Simulation summary

Pb$_{2}$O$_{3}$(010) slab (Cmcm, no. 63), d$_{slab}$ = 5.5 Å by DFT (PBEsol) -> E$_{vac}$ − E$_{VBM}$ 5.50 eV
ordered Ta$_{0.5}$Nb$_{0.5}$As$_{0.75}$P$_{0.25}$ (P1, no. 1) by LAK (remark: doubtful: it includes the strain energy of another functional's geometry) -> Nb$_{4}$As$_{3}$P–Ta$_{4}$As$_{3}$P mixing energy (C2 endmembers as reference) -2.196 meV/atom
zinc-blende AlAs (F-43m), (110) surface, 16.2 Å film by PBE+D3(BJ) -> CBM depth below vacuum 4.34 eV [lab value: AlAs (zincblende, F-43m): electron affinity 3.51 eV (298 K)]
MoReS$_{4}$ (Pmma, no. 51) by PBE+D3(BJ) -> formation energy -0.71 eV/atom
NaLaAg$_{2}$Zn$_{2}$(010) slab (Cm, no. 8), d$_{slab}$ = 9.3 Å by DFT (PBE) (remark: doubtful: it includes the strain energy of another functional's geometry) -> surface formation energy 0.95 J m⁻²
trigonal InGaAl4N6 (P3m1), Ti_Al defect (site 3 of 4), 1 of 16 replaced by DFT (PBE) (remark: doubtful: the moment doesn't fit the electron count, so bands are partly filled on this k-mesh) -> net spin magnetisation per cell 0.819 μ_B, largest atomic spin magnetic moment 0.398 μ_B
2H-MoTe$_{2}$ (P6$_{3}$/mmc, no. 194), neutral Te vacancy, 24 atoms per supercell by hybrid DFT (HSE06) -> calculated largest spacing between adjacent energy levels near the Fermi level 0.491 eV, calculated energy separation between the highest filled and lowest empty states 0.491 eV [lab value: undoped MoTe2 (2H, P63/mmc): band gap 1.0 eV]
ordered K$_{0.5}$Na$_{0.5}$I (R$\bar{3}$m, no. 166), substitutional Cl on the I site, substituted fraction x = 1/14 by DFT (LDA) (remark: doubtful: it includes the strain energy of another functional's geometry) -> ΔE$_{sub}$ -0.56 eV